First-principles data

NaScHf2O6 (Pmm2), at 1.5 GPa; PBEsol (remark: doubtful); distance from hafnium to the closest atom in its first coordination shell 1.967 Å
trigonal VSTe (P3m1); rVV10; average volume per atom 22.2 A^3/atom